Relaxed structures from a DFT study of a Mo vacancy near the interface of amorphous HfO2 on monolayer MoS2

They can include metastable forms and reference structures, such as a clean host or a free molecule. Learned potentials proposed many of the starting structures, and made any amorphous part.

A periodic cell (H8Hf46Mo15O96S32, charge +4), relaxed in r2SCAN+rVV10:
197
Lattice="12.6898 0 0 0 10.9897 0 0 0 19.6023" pbc="T T T"
S 1.525 1.478 1.348
S 11.078 1.423 1.421
S 0.016 4.214 1.444
S 7.89 1.393 1.506
S 9.489 4.157 1.46
S 7.898 6.884 1.514
S 11.146 6.917 1.454
S 9.561 9.645 1.476
S 0.152 9.666 1.489
S 3.22 4.093 1.635
S 6.303 4.128 1.587
S 1.678 6.91 1.575
S 6.321 9.643 1.603
S 4.753 6.882 1.651
S 4.667 1.344 1.844
S 3.251 9.745 1.846
Mo 0.028 0.615 2.949
Mo 9.54 0.485 3.01
Mo 1.476 3.184 3.033
Mo 11.095 3.266 2.992
Mo 9.536 5.991 3.016
Mo 11.191 8.757 3.004
Mo 7.951 3.229 3.067
Mo 0.023 6.007 3.05
Mo 6.375 5.963 3.15
Mo 7.972 8.717 3.072
Mo 6.408 0.477 3.167
Mo 4.82 3.191 3.226
Mo 3.19 5.937 3.186
Mo 1.673 8.705 3.16
Mo 4.814 8.664 3.226
O 1.228 1.621 4.114
S 11.106 1.438 4.544
S 8.051 1.412 4.636
S 9.556 4.172 4.587
S 12.641 4.161 4.59
S 8.012 6.896 4.638
S 11.113 6.921 4.553
S 9.615 9.634 4.553
S 0.077 9.76 4.567
S 3.109 4.025 4.708
S 6.439 4.139 4.711
S 1.572 6.86 4.7
S 6.459 9.611 4.712
S 4.811 6.803 4.759
S 5.104 1.416 5.047
S 3.296 9.356 5.044
S 3.246 0.457 5.12
H 8.911 9.962 6.731
H 11.185 8.012 6.776
O 11.713 10.691 7.148
H 8.883 3.465 7.173
O 12.035 7.87 7.207
O 11.854 2.541 7.334
H 6.153 5.45 7.433
O 8.966 10.696 7.35
Hf 10.5 1.167 7.51
O 6.661 6.28 7.504
O 3.377 6.569 7.599
O 5.167 3.93 7.831
O 8.781 2.828 7.9
O 4.215 9.847 7.908
O 1.833 9.928 7.901
O 1.192 4.873 7.977
O 2.531 2.68 8.108
Hf 3.366 4.687 8.224
O 5.048 1.162 8.253
Hf 2.987 0.633 8.378
O 11.014 4.912 8.422
Hf 12.471 6.199 8.376
Hf 12.617 9.565 8.481
Hf 3.129 8.248 8.591
O 7.445 8.928 8.565
Hf 6.494 2.657 8.675
Hf 0.522 2.986 8.681
Hf 5.93 10.276 8.828
O 1.093 7.735 8.983
O 7.415 0.719 9.233
O 0.872 1.062 9.255
Hf 7.075 6.958 9.276
O 10.419 0.648 9.403
O 10.659 8.786 9.444
Hf 9.04 9.974 9.438
O 9.039 6.374 9.455
O 5.119 7.898 9.515
O 7.358 4.438 9.593
Hf 9.504 4.355 9.684
O 3.572 5.155 10.168
O 3.108 0.246 10.305
O 11.234 3.129 10.411
O 12.206 6.413 10.389
O 5.879 2.536 10.547
O 1.006 3.69 10.532
O 0.381 9.756 10.473
O 2.914 8.193 10.692
O 5.741 10.534 10.759
O 8.589 2.688 10.946
O 8.402 8.496 10.891
Hf 10.127 7.28 10.989
O 6.344 6.198 11.131
Hf 1.115 0.557 11.25
Hf 0.781 7.917 11.196
Hf 10.288 1.561 11.284
Hf 4.447 6.886 11.274
O 8.841 10.933 11.293
Hf 7.059 1.051 11.421
O 10.244 5.243 11.411
Hf 6.716 4.161 11.626
Hf 2.743 3.98 11.745
Hf 12.21 4.62 11.726
Hf 3.994 10.199 11.874
O 1.436 5.54 12.058
O 11.582 8.172 12.119
O 12.019 0.812 12.221
O 1.979 2.14 12.343
O 4.806 4.2 12.411
O 5.072 8.532 12.436
O 2.051 10.277 12.512
Hf 8.22 9.289 12.789
O 4.548 0.625 13.017
O 6.862 2.42 13.018
O 8.12 4.694 13.046
O 9.245 7.375 13.02
O 1.442 7.927 13.057
O 3.677 6.506 13.166
O 7.088 10.87 13.172
O 9.768 1.721 13.26
O 12.333 3.547 13.404
O 9.925 9.834 13.52
O 12.145 6.139 13.716
O 2.671 4.095 13.798
Hf 1.704 6.131 14.088
Hf 11.016 7.954 14.096
Hf 11.109 0.385 14.166
Hf 1.31 2.54 14.288
Hf 8.507 3.037 14.294
O 5.967 5.955 14.26
Hf 4.955 7.74 14.34
Hf 8.007 6.296 14.425
O 7.118 8.324 14.378
Hf 1.557 9.481 14.422
Hf 5.867 0.909 14.466
Hf 4.586 4.498 14.538
O 12.206 9.625 14.539
O 1.714 0.527 14.782
O 3.505 9.094 14.874
O 4.721 2.5 15.176
O 9.956 6.191 15.176
Hf 11.523 4.798 15.256
O 12.411 1.729 15.416
O 0.88 4.587 15.432
O 1.255 7.583 15.434
O 7.479 1.815 15.543
O 10.164 3.266 15.473
O 7.783 4.537 15.543
O 3.387 5.896 15.538
O 5.66 10.347 15.697
O 10.13 0.553 15.847
O 9.9 8.732 15.897
O 2.205 2.599 16.214
O 5.206 7.835 16.378
O 11.933 6.538 16.507
O 7.8 6.954 16.49
Hf 7.027 8.922 16.594
O 5.232 4.511 16.655
O 1.591 9.673 16.722
Hf 1.231 0.702 16.823
Hf 3.852 9.517 16.887
Hf 11.167 2.088 17.089
Hf 10.105 7.128 17.139
Hf 4.186 2.455 17.159
O 11.762 4.077 17.244
O 8.029 10.556 17.184
Hf 7.15 5.091 17.35
Hf 0.754 7.75 17.32
O 3.297 0.532 17.385
Hf 1.161 4.009 17.39
Hf 10.195 10.191 17.391
O 12.005 0.131 17.489
Hf 7.696 1.578 17.517
Hf 3.75 6.004 17.508
O 1.569 5.948 17.944
O 3.035 7.927 17.874
O 5.764 1.581 17.994
O 11.537 8.483 17.994
O 0.485 2.22 18.114
O 3.202 4.013 18.122
O 9.68 1.296 18.248
O 7.771 3.462 18.187
O 5.619 9.449 18.184
O 9.116 5.68 18.269
O 8.866 8.526 18.268
H 5.811 10.336 18.53
H 9.508 4.856 18.585
O 5.636 6.161 18.562
H 5.797 7.069 18.857
H 8.71 8.299 19.189

A periodic cell (H8Hf46Mo15O96S32, charge +4), relaxed in HSE06+D3(BJ):
197
Lattice="12.6898 0 0 0 10.9897 0 0 0 19.6023" pbc="T T T"
S 1.458 1.433 1.439
S 7.884 1.352 1.524
S 11.037 1.379 1.48
S 9.456 4.119 1.494
S 12.655 4.167 1.5
S 7.871 6.833 1.538
S 11.11 6.879 1.503
S 0.116 9.629 1.549
S 9.532 9.597 1.522
S 6.277 4.079 1.601
S 1.629 6.845 1.603
S 6.294 9.581 1.603
S 3.163 4.021 1.669
S 4.717 6.79 1.652
S 4.672 1.311 1.826
S 3.219 9.633 1.834
Mo 9.496 0.438 3.037
Mo 12.665 0.584 2.999
Mo 11.042 3.228 3.023
Mo 9.495 5.947 3.035
Mo 11.149 8.715 3.037
Mo 6.388 0.434 3.133
Mo 1.411 3.139 3.082
Mo 7.914 3.183 3.072
Mo 6.342 5.906 3.147
Mo 12.67 5.963 3.077
Mo 7.937 8.663 3.074
Mo 4.795 3.143 3.216
Mo 3.149 5.877 3.186
Mo 1.635 8.634 3.171
Mo 4.775 8.579 3.188
O 1.149 1.607 4.181
S 7.993 1.363 4.622
S 11.042 1.402 4.56
S 9.5 4.132 4.588
S 12.58 4.133 4.604
S 7.965 6.85 4.626
S 11.067 6.88 4.562
S 9.559 9.584 4.558
S 0.047 9.701 4.575
S 3.085 3.977 4.693
S 6.402 4.089 4.691
S 4.774 6.748 4.73
S 1.542 6.801 4.696
S 6.406 9.562 4.666
S 3.209 0.39 4.89
S 5.062 1.34 4.977
S 3.285 9.302 4.987
H 8.986 9.996 6.722
H 11.162 7.962 6.793
H 8.904 3.47 7.172
O 12.021 7.845 7.203
O 11.731 10.696 7.161
O 11.889 2.543 7.341
O 8.992 10.72 7.349
Hf 10.533 1.18 7.525
H 6.18 5.467 7.461
O 6.68 6.298 7.519
O 3.385 6.586 7.606
O 5.188 3.952 7.837
O 8.801 2.834 7.891
O 1.834 9.947 7.916
O 4.212 9.874 7.903
O 1.213 4.883 7.957
O 2.557 2.696 8.098
Hf 3.388 4.706 8.223
O 5.056 1.177 8.259
Hf 2.989 0.645 8.403
O 11.026 4.922 8.434
Hf 12.487 6.194 8.379
Hf 12.615 9.542 8.476
Hf 3.133 8.269 8.588
O 7.447 8.963 8.568
Hf 6.504 2.672 8.683
Hf 0.567 3.002 8.671
Hf 5.925 10.3 8.837
O 1.092 7.744 8.967
O 7.42 0.73 9.235
O 0.924 1.101 9.283
Hf 7.088 7 9.279
O 10.431 0.661 9.414
O 10.66 8.801 9.436
Hf 9.046 9.999 9.437
O 9.037 6.383 9.467
O 5.123 7.934 9.516
O 7.382 4.424 9.604
Hf 9.517 4.367 9.7
O 3.581 5.164 10.166
O 3.126 0.246 10.318
O 11.231 3.15 10.443
O 12.22 6.432 10.387
O 1.012 3.737 10.513
O 0.39 9.765 10.46
O 5.896 2.549 10.554
O 2.909 8.178 10.675
O 5.753 10.556 10.767
O 8.416 8.515 10.888
O 8.604 2.69 10.957
Hf 10.137 7.299 10.983
O 6.34 6.208 11.104
Hf 0.79 7.928 11.197
Hf 1.128 0.555 11.261
Hf 10.302 1.571 11.295
Hf 4.449 6.904 11.269
O 8.849 10.945 11.294
Hf 7.076 1.071 11.425
O 10.258 5.27 11.412
Hf 6.72 4.176 11.628
Hf 2.746 4 11.742
Hf 12.218 4.64 11.727
Hf 4.02 10.231 11.893
O 1.444 5.556 12.062
O 11.591 8.181 12.112
O 12.031 0.819 12.223
O 1.975 2.163 12.325
O 4.812 4.218 12.408
O 5.066 8.544 12.43
O 2.073 10.282 12.51
Hf 8.239 9.311 12.787
O 4.57 0.658 13.023
O 6.879 2.438 13.02
O 8.121 4.715 13.048
O 9.253 7.401 13.017
O 1.451 7.939 13.055
O 3.692 6.516 13.165
O 7.101 10.887 13.168
O 9.787 1.736 13.264
O 12.351 3.569 13.398
O 9.938 9.849 13.521
O 12.157 6.158 13.722
O 2.682 4.107 13.79
Hf 1.711 6.145 14.085
Hf 11.026 7.975 14.087
Hf 11.126 0.398 14.166
Hf 1.316 2.559 14.279
Hf 8.529 3.063 14.291
O 5.979 5.976 14.258
Hf 4.966 7.755 14.333
Hf 8.02 6.319 14.429
O 7.127 8.342 14.368
Hf 1.569 9.491 14.422
Hf 5.894 0.939 14.463
Hf 4.593 4.522 14.531
O 12.221 9.64 14.52
O 1.709 0.539 14.771
O 3.521 9.114 14.864
O 4.744 2.525 15.176
O 9.973 6.227 15.175
Hf 11.538 4.824 15.26
O 12.422 1.749 15.404
O 0.892 4.594 15.423
O 1.261 7.599 15.426
O 7.503 1.841 15.537
O 10.182 3.295 15.461
O 7.804 4.567 15.543
O 3.394 5.909 15.532
O 5.679 10.371 15.685
O 10.15 0.573 15.843
O 9.943 8.751 15.9
O 2.221 2.608 16.198
O 5.215 7.867 16.368
O 11.949 6.539 16.523
O 7.808 6.989 16.491
O 5.242 4.539 16.65
Hf 7.024 8.958 16.582
O 1.61 9.685 16.712
Hf 1.248 0.718 16.811
Hf 3.857 9.524 16.879
Hf 11.194 2.101 17.081
Hf 10.13 7.154 17.144
Hf 4.201 2.463 17.151
O 11.78 4.085 17.236
O 8.046 10.572 17.181
Hf 7.164 5.116 17.346
Hf 0.773 7.754 17.315
O 3.309 0.546 17.375
Hf 1.173 4.011 17.378
Hf 10.217 10.213 17.381
O 12.023 0.147 17.478
Hf 7.72 1.6 17.51
Hf 3.755 6.006 17.503
O 1.588 5.951 17.941
O 3.044 7.934 17.865
O 5.785 1.597 17.979
O 11.571 8.49 17.996
O 0.505 2.227 18.09
O 3.215 4.018 18.11
O 9.698 1.316 18.238
O 7.774 3.483 18.178
O 5.623 9.492 18.171
O 9.126 5.704 18.27
O 8.919 8.557 18.279
H 5.803 10.389 18.484
H 9.511 4.879 18.575
O 5.64 6.175 18.561
H 5.8 7.079 18.85
H 8.787 8.365 19.207

A periodic cell (H8Hf46Mo15O96S32, charge +3, net moment 1 μB), relaxed in HSE06+D3(BJ):
197
Lattice="12.6898 0 0 0 10.9897 0 0 0 19.6023" pbc="T T T"
S 1.365 1.536 1.387
S 10.996 1.438 1.489
S 9.429 4.166 1.514
S 12.628 4.231 1.51
S 11.096 6.931 1.511
S 0.112 9.694 1.544
S 9.517 9.652 1.536
S 7.829 1.387 1.562
S 6.257 4.123 1.624
S 1.626 6.901 1.615
S 7.855 6.885 1.56
S 6.287 9.63 1.647
S 3.148 4.071 1.676
S 4.708 6.881 1.684
S 4.588 1.329 1.917
S 3.201 9.755 1.902
Mo 12.643 0.644 2.984
Mo 11.02 3.281 3.035
Mo 9.483 5.998 3.048
Mo 11.146 8.77 3.038
Mo 9.474 0.493 3.053
Mo 1.393 3.194 3.072
Mo 7.891 3.23 3.096
Mo 12.656 6.022 3.084
Mo 7.935 8.712 3.101
Mo 6.367 0.446 3.206
Mo 4.778 3.177 3.229
Mo 3.141 5.932 3.197
Mo 6.324 5.954 3.165
Mo 1.646 8.697 3.169
Mo 4.802 8.662 3.254
O 1.149 1.647 4.143
S 11.028 1.451 4.566
S 9.484 4.184 4.603
S 12.569 4.187 4.604
S 7.957 6.89 4.641
S 11.058 6.939 4.566
S 9.568 9.636 4.566
S 0.053 9.774 4.562
S 7.984 1.415 4.655
S 3.057 4.018 4.696
S 6.378 4.135 4.708
S 1.536 6.862 4.697
S 6.433 9.589 4.727
S 4.763 6.794 4.751
S 5.042 1.404 5.024
S 3.263 9.356 5.022
S 3.201 0.444 5.158
H 11.255 7.972 6.702
H 8.987 9.979 6.714
H 8.896 3.473 7.156
O 12.063 7.854 7.205
O 11.73 10.691 7.172
O 11.871 2.538 7.362
H 6.183 5.471 7.421
O 8.982 10.687 7.362
Hf 10.521 1.167 7.498
O 6.711 6.28 7.506
O 3.365 6.557 7.59
O 5.187 3.953 7.835
O 8.794 2.853 7.891
O 1.854 9.918 7.91
O 1.202 4.857 7.972
O 4.237 9.84 7.957
O 2.554 2.672 8.095
O 5.066 1.183 8.23
Hf 3.379 4.683 8.203
Hf 3.002 0.621 8.369
O 11.013 4.935 8.416
Hf 12.489 6.187 8.367
Hf 12.638 9.542 8.471
Hf 3.148 8.227 8.595
O 7.44 8.943 8.595
Hf 6.511 2.688 8.67
Hf 0.564 2.974 8.674
Hf 5.969 10.343 8.792
O 1.106 7.722 8.982
O 7.434 0.76 9.223
O 0.917 1.062 9.262
Hf 7.079 6.966 9.277
O 10.418 0.657 9.398
O 10.676 8.785 9.441
Hf 9.068 9.972 9.436
O 9.041 6.374 9.472
O 5.101 7.79 9.505
O 7.377 4.434 9.602
Hf 9.52 4.364 9.681
O 3.572 5.132 10.154
O 3.129 0.243 10.3
O 11.234 3.143 10.421
O 12.225 6.41 10.38
O 5.897 2.546 10.543
O 1.012 3.695 10.521
O 0.402 9.745 10.46
O 2.929 8.163 10.688
O 5.767 10.532 10.723
O 8.438 8.504 10.895
O 8.602 2.69 10.951
Hf 10.146 7.28 10.986
O 6.366 6.195 11.137
Hf 1.14 0.536 11.246
Hf 0.8 7.906 11.19
Hf 10.302 1.565 11.275
Hf 4.459 6.846 11.275
O 8.85 10.938 11.28
Hf 7.073 1.06 11.41
O 10.263 5.251 11.409
Hf 6.731 4.164 11.626
Hf 2.748 3.971 11.731
Hf 12.224 4.626 11.719
Hf 4.026 10.198 11.85
O 1.458 5.538 12.05
O 11.604 8.161 12.109
O 12.034 0.809 12.197
O 1.991 2.134 12.323
O 4.814 4.237 12.391
O 5.083 8.521 12.406
O 2.088 10.263 12.497
Hf 8.249 9.297 12.783
O 4.593 0.623 12.983
O 6.876 2.425 13.009
O 8.129 4.699 13.049
O 9.265 7.382 13.018
O 1.458 7.919 13.049
O 9.79 1.721 13.247
O 3.7 6.512 13.2
O 7.111 10.876 13.153
O 12.357 3.547 13.382
O 9.952 9.831 13.505
O 12.162 6.135 13.709
O 2.687 4.088 13.775
Hf 11.135 0.386 14.146
Hf 1.719 6.125 14.082
Hf 11.037 7.958 14.085
Hf 1.323 2.54 14.268
Hf 8.53 3.043 14.285
O 5.983 5.971 14.267
Hf 4.992 7.767 14.319
Hf 5.891 0.918 14.447
Hf 8.027 6.302 14.428
O 7.143 8.328 14.361
Hf 1.578 9.471 14.409
Hf 4.593 4.52 14.533
O 12.231 9.627 14.504
O 1.716 0.519 14.756
O 3.526 9.096 14.857
O 4.744 2.508 15.154
O 9.977 6.204 15.172
Hf 11.539 4.805 15.25
O 12.424 1.728 15.379
O 10.185 3.274 15.444
O 0.891 4.57 15.408
O 1.265 7.581 15.418
O 7.503 1.817 15.524
O 7.806 4.548 15.535
O 3.369 5.851 15.554
O 5.686 10.342 15.66
O 10.155 0.55 15.819
O 9.956 8.728 15.886
O 2.225 2.589 16.181
O 5.217 7.85 16.357
O 11.955 6.523 16.508
O 7.815 6.972 16.487
O 5.246 4.514 16.641
Hf 7.024 8.935 16.59
O 1.615 9.664 16.7
Hf 1.253 0.697 16.794
Hf 3.858 9.499 16.874
Hf 11.199 2.08 17.064
Hf 4.204 2.445 17.136
Hf 10.14 7.137 17.143
O 11.778 4.069 17.219
O 8.05 10.55 17.159
Hf 7.172 5.095 17.345
Hf 0.779 7.734 17.312
O 3.313 0.526 17.353
Hf 1.174 3.991 17.364
Hf 10.223 10.197 17.368
O 12.029 0.123 17.451
Hf 7.722 1.577 17.5
Hf 3.752 5.975 17.514
O 3.041 7.908 17.85
O 5.786 1.576 17.95
O 1.584 5.928 17.938
O 0.494 2.207 18.049
O 11.581 8.472 17.981
O 3.21 3.989 18.099
O 9.706 1.286 18.21
O 7.787 3.458 18.157
O 5.622 9.478 18.161
O 9.127 5.686 18.256
O 8.932 8.545 18.272
H 5.795 10.367 18.498
H 9.507 4.878 18.61
O 5.64 6.125 18.553
H 5.803 6.979 18.961
H 8.816 8.39 19.209

A periodic cell (H8Hf46Mo15O96S32, charge +2), relaxed in HSE06+D3(BJ):
197
Lattice="12.6898 0 0 0 10.9897 0 0 0 19.6023" pbc="T T T"
S 1.338 1.598 1.359
S 10.992 1.475 1.496
S 9.434 4.194 1.528
S 12.637 4.269 1.518
S 11.11 6.964 1.518
S 0.132 9.734 1.544
S 9.531 9.687 1.545
S 7.814 1.407 1.587
S 6.265 4.152 1.644
S 1.649 6.934 1.625
S 7.867 6.917 1.576
S 3.166 4.107 1.685
S 4.73 6.947 1.709
S 6.309 9.665 1.66
S 4.56 1.344 1.985
S 3.209 9.837 1.959
Mo 12.652 0.682 2.976
Mo 11.028 3.315 3.043
Mo 11.167 8.804 3.041
Mo 9.479 0.53 3.064
Mo 1.409 3.229 3.068
Mo 7.898 3.26 3.114
Mo 9.498 6.028 3.058
Mo 12.67 6.058 3.089
Mo 7.957 8.743 3.117
Mo 6.37 0.434 3.246
Mo 4.79 3.199 3.246
Mo 3.161 5.97 3.208
Mo 6.334 5.988 3.182
Mo 1.678 8.735 3.171
Mo 4.855 8.733 3.288
O 1.173 1.671 4.122
S 11.039 1.481 4.57
S 9.496 4.215 4.614
S 12.586 4.22 4.604
S 7.977 6.917 4.65
S 11.074 6.975 4.568
S 9.594 9.671 4.57
S 0.08 9.825 4.554
S 7.989 1.44 4.676
S 3.059 4.047 4.704
S 6.387 4.167 4.724
S 1.554 6.9 4.7
S 4.781 6.84 4.764
S 6.479 9.608 4.768
S 5.038 1.429 5.046
S 3.278 9.402 5.036
S 3.205 0.478 5.276
H 11.339 7.985 6.625
H 8.967 9.967 6.705
H 8.88 3.482 7.142
O 12.092 7.867 7.208
O 11.72 10.689 7.18
O 11.841 2.535 7.384
H 6.181 5.484 7.376
O 8.959 10.657 7.374
Hf 10.498 1.155 7.465
O 6.737 6.268 7.493
O 3.334 6.537 7.577
O 5.176 3.96 7.833
O 8.777 2.878 7.891
O 1.864 9.899 7.907
O 1.181 4.836 7.986
O 4.252 9.816 8.014
O 2.538 2.655 8.099
O 5.062 1.196 8.21
Hf 3.36 4.667 8.183
Hf 3.006 0.607 8.346
O 10.996 4.951 8.402
Hf 12.484 6.187 8.356
Hf 12.653 9.548 8.467
Hf 3.152 8.196 8.599
O 7.426 8.927 8.621
Hf 6.504 2.708 8.658
Hf 0.547 2.952 8.678
Hf 6.002 10.382 8.746
O 1.109 7.709 8.995
O 7.437 0.796 9.215
O 0.896 1.031 9.248
Hf 7.065 6.941 9.273
O 10.394 0.659 9.379
O 10.683 8.774 9.447
Hf 9.079 9.951 9.435
O 9.037 6.37 9.478
O 5.072 7.666 9.493
O 7.364 4.448 9.602
Hf 9.515 4.364 9.663
O 3.551 5.106 10.142
O 3.121 0.249 10.291
O 11.228 3.14 10.401
O 12.222 6.394 10.375
O 5.888 2.551 10.534
O 1.003 3.662 10.531
O 0.405 9.73 10.464
O 2.939 8.151 10.698
O 5.769 10.52 10.68
O 8.594 2.695 10.947
O 8.451 8.498 10.904
Hf 10.146 7.266 10.989
Hf 1.142 0.524 11.236
O 6.383 6.191 11.165
Hf 0.803 7.889 11.185
Hf 10.291 1.562 11.256
Hf 4.46 6.795 11.284
O 8.839 10.937 11.267
Hf 7.058 1.056 11.395
O 10.259 5.237 11.406
Hf 6.735 4.16 11.624
Hf 2.74 3.95 11.72
Hf 12.219 4.615 11.712
Hf 4.025 10.173 11.812
O 1.461 5.527 12.042
O 11.608 8.146 12.107
O 12.026 0.804 12.174
O 1.995 2.114 12.324
O 4.806 4.27 12.372
O 5.091 8.506 12.384
O 2.097 10.251 12.488
Hf 8.249 9.291 12.781
O 4.608 0.596 12.948
O 6.864 2.42 13
O 8.129 4.689 13.05
O 9.269 7.371 13.02
O 1.456 7.905 13.046
O 7.113 10.871 13.141
O 9.784 1.714 13.233
O 3.699 6.515 13.233
O 12.356 3.534 13.37
O 9.956 9.822 13.492
O 12.159 6.122 13.705
O 2.685 4.077 13.763
Hf 11.134 0.381 14.13
Hf 1.716 6.113 14.082
Hf 11.038 7.948 14.084
Hf 1.321 2.529 14.261
Hf 8.523 3.029 14.28
O 5.979 5.975 14.272
Hf 5.007 7.785 14.31
Hf 5.881 0.905 14.434
Hf 8.027 6.292 14.427
O 7.151 8.321 14.358
Hf 1.578 9.459 14.4
Hf 4.585 4.528 14.536
O 12.232 9.622 14.488
O 1.716 0.507 14.745
O 3.521 9.085 14.854
O 4.735 2.498 15.133
Hf 11.532 4.792 15.248
O 9.975 6.191 15.173
O 12.419 1.715 15.36
O 10.181 3.26 15.431
O 0.882 4.553 15.4
O 1.255 7.57 15.414
O 7.495 1.8 15.514
O 7.8 4.536 15.529
O 3.338 5.809 15.573
O 5.684 10.317 15.634
O 10.152 0.534 15.801
O 9.964 8.712 15.876
O 2.221 2.577 16.17
O 5.208 7.838 16.352
O 11.952 6.506 16.509
O 7.814 6.961 16.485
O 5.243 4.5 16.627
Hf 7.013 8.918 16.605
O 1.61 9.651 16.693
Hf 1.251 0.683 16.782
Hf 3.849 9.482 16.873
Hf 11.196 2.065 17.051
Hf 4.199 2.435 17.121
Hf 10.139 7.127 17.144
O 8.047 10.536 17.134
O 11.771 4.054 17.208
O 3.31 0.513 17.334
Hf 7.173 5.079 17.345
Hf 0.776 7.72 17.313
O 12.027 0.106 17.428
Hf 1.169 3.977 17.358
Hf 10.22 10.187 17.359
Hf 7.717 1.559 17.494
Hf 3.742 5.955 17.525
O 3.029 7.891 17.84
O 5.779 1.561 17.925
O 1.575 5.911 17.936
O 0.483 2.19 18.021
O 11.579 8.462 17.971
O 7.793 3.438 18.136
O 3.201 3.968 18.09
O 5.607 9.486 18.149
O 9.704 1.262 18.188
O 9.12 5.673 18.246
O 8.931 8.541 18.266
O 5.632 6.067 18.545
H 5.771 10.371 18.499
H 9.499 4.89 18.654
H 5.784 6.802 19.144
H 8.823 8.411 19.21
